First-principles data

When RuVTa2 (space group P4/mmm) is calculated with r²SCAN, the minimum Ta–V interatomic distance is 2.71 Å and the minimum Ta–Ru interatomic distance is 2.74 Å.

When B3 MgTe is calculated with r2SCAN+rVV10, the density-of-states mass of conduction electrons is 0.40 m0, the CB effective density of states at room temperature is 6.3e+18 cm^-3, the energy separation between the two lowest conduction bands is 0.85 eV, the effective mass (holes) is 0.96 m0, the effective hole mass for density of states calculations is 3.5 m0 and the effective valence band density of states (300 K) is 1.6e+20 cm^-3.